Calculated properties

Formula, Symmetry, Case, Method, Remark, ΔE_sub [eV]
TaNbSe2Te2, P-6m2, "V substituting for Nb, 1 in 4", GGA-PBE, doubtful: it includes the strain energy of another functional's geometry, 0.59